DFT results

crystal, space group, system, method, remark, CBM effective mass [m0]
orthorhombic cobalt phosphosulfide, No. 31, -, mBEEF, -, 0.79
rhombohedral Bi₂Se₂Te, No. 160, "nanosheet, 2-layer-thick film", HISS, -, 0.13
tetragonal CdGa₂GeN₄, No. 121, -, rSCAN, -, 0.15
monoclinic Pt₃S₄Se₄Sn, No. 8, -, optB88-vdW, doubtful: the gap is so narrow that the bands may be inverted, 0.43
rhombohedral O₇SSn₄, No. 146, -, r²SCAN, -, 0.13
monoclinic ClHfSe₂Tl, No. 11, -, GGA-PBEsol, doubtful, 0.65
monoclinic zirconium tin selenide (ZrSnSe₄), No. 11, -, r2SCAN+rVV10, doubtful, 0.80
cubic intermetallic NbCoPb, No. 216, -, r²SCAN, -, 1.33
tetragonal ordered Cd₀.₂Zn₀.₈S₀.₈Se₀.₂, No. 119, -, MS-B86bl, -, 0.16
monoclinic AsH₂Rb₄SbSn₂, No. 6, -, GGA-PBEsol, -, 0.17
cubic rubidium cobalt hydride (Rb₃CoH₆), No. 225, -, r²SCAN, -, 0.73
monoclinic thallium copper zirconium sulfide (Tl₂Cu₂ZrS₄), No. 12, -, r2SCAN+SOC, -, 0.49
monoclinic gallium(II) sulfide, No. 12, "nanosheet, 2-layer-thick film", HSE06+D3(BJ), -, 0.30
monoclinic lutetium scandium niobium oxide (LuScNb₂O₈), No. 3, -, GGA-PBEsol, -, 1.98
monoclinic tin platinum sulfide (Sn₄PtS₁₀), No. 12, -, DFT-LDA, -, 0.53
rhombohedral ordered CsRb₀.₅KLi₀.₅Bi, No. 160, -, HSE, -, 0.13
rhombohedral BeSTe₃Zn₃, No. 160, -, SCAN+rVV10, doubtful: the cell isn't fully relaxed, 0.25
Ca2Pb4TeSe3S2, Pmm2, -, r²SCAN, -, 0.23
tetragonal ordered Ba₀.₅Sr₀.₂₅Ca₀.₂₅O, No. 123, -, HSE, -, 0.51
monoclinic sodium lithium lead sulfide (NaLiPb₂S₃), No. 8, -, GAM, -, 0.45
Cd2GaNO2, Cmc21, -, GGA-PBEsol, -, 0.08
Bi2SSe2, R3m, "sheet, 1 layer", r2SCAN+rVV10, -, 0.13
Sb2STe2, R-3m, "sheet, 2 layers", rVV10, -, 0.09
rhombohedral B₃BaLiN₆Sr₃, No. 166, -, HSE, -, 0.38
monoclinic strontium metaniobate, No. 12, -, r²SCAN, -, 1.14
monoclinic BiHO₆Se₂, No. 9, "nanosheet, 3-layer-thick film", DFT-LDA, -, 1.43
monoclinic BrClHNa, No. 8, -, TASK, -, 0.87
rhombohedral ordered ZnS₀.₄Se₀.₂Te₀.₄, No. 160, -, GGA-PBEsol, -, 0.10
monoclinic AlGa₅P₆Si₆, No. 8, -, r2SCAN+D4, doubtful, 0.34
ScGeBiTe4, R3m, "sheet, 1 layer", r2SCAN+rVV10, -, 0.51
tetragonal ordered Cs₀.₅Rb₀.₅Sn₂Br₅, No. 97, -, vdW-DF-cx, doubtful, 0.42
orthorhombic silver(III) oxide, No. 43, -, GGA-PBEsol, -, 0.90